First-principles data

compound & space group & system & functional & remark & E$_{surf}$ [J m⁻²] \\
\hline
tetragonal MgZr$_2$Ti & P4/mmm & (110) slab, 8.5 Å slab & DFT (PBEsol) & - & 1.61 \\
hexagonal ScTaN$_2$ & P6$_3$/mmc & (11$\bar{2}$0) slab, 6.1 Å slab & DFT (PBEsol) & - & 3.09 \\
tetragonal Ta$_3$Mo & I4/mmm & (100) slab, 9.2 Å slab & hybrid DFT (HSE06) & doubtful: it includes the strain energy of another functional's geometry & 2.69 \\
orthorhombic CoAsO$_4$ & Imma & (110) slab, 10.0 Å slab & hybrid DFT (HSE06) & - & 1.02 \\
tetragonal Pb$_3$Sn$_2$S$_4$Se & I4mm & (110) slab, 11.7 Å slab & PET-OMAD-S (machine-learned potential) & - & 0.18 \\
tetragonal Hf$_2$ZrNi & P4/mmm & (110) slab, 11.2 Å slab & WC & doubtful: it includes the strain energy of another functional's geometry & 1.94 \\
Ag7Cu2 & P-1 & (001) surface, 12.0 Å film & EAM (force field) & - & 1.33 \\
tetragonal RuPt$_4$Pd & P4/mmm & (110) slab, 5.8 Å slab & DFT (r2SCAN) & - & 2.22 \\